{"compound": "Ba0.5Ca0.5HfO3/LaScO3 on LaScO3(001)", "method": "a dielectric-dependent hybrid+SOC", "remark": "this method failed a lab check: barrier for electrons", "CBO (LaScO3 − Ba0.5Ca0.5HfO3) [eV]": 0.673}